Computed values

* IrAl3 (space group P63/mmc), (0001) surface, 11.6 Å film: r2SCAN+rVV10 density of states within about 0.2 eV of the Fermi level 0.460 states/eV per atom
* GeMoO₂(112̄0) slab (space group R3̄m), 5.6 Å slab: vdW-DF2 density of states within about 0.2 eV of the Fermi level 0.302 states/eV per atom
* CHf₅N₄(110) slab (space group C2/m), 12.1 Å slab: DFT-LDA density of states within about 0.2 eV of the Fermi level 0.296 states/eV per atom
* Nb4InC2Bi (space group P-6m2): BEEF-vdW density of states within about 0.2 eV of the Fermi level 0.491 states/eV per atom
* CoPtCu (space group I4mm): GGA-PBEsol density of states within about 0.2 eV of the Fermi level 0.916 states/eV per atom, mean Fermi velocity 3.377 10⁵ m/s, spin polarisation near the Fermi level -61.30 %, largest spin moment on one atom 1.806 μB
* Br₃Pd (space group C2/m), two-dimensional (2D) nanosheet, 3-layer-thick film: optB88-vdW (remark: doubtful: the cells may differ in a second way, such as a distortion that only some of them made, so their differences needn't come from the stated change) density of states within about 0.2 eV of the Fermi level 1.207 states/eV per atom
* Ba₃PtSr₂(010) slab (space group Immm), 12.3 Å slab: r2SCAN meta-GGA density of states within about 0.2 eV of the Fermi level 1.004 states/eV per atom
* NbNiAs (space group Pnma), (100) surface, 6.2 Å film: r2SCAN meta-GGA density of states within about 0.2 eV of the Fermi level 0.694 states/eV per atom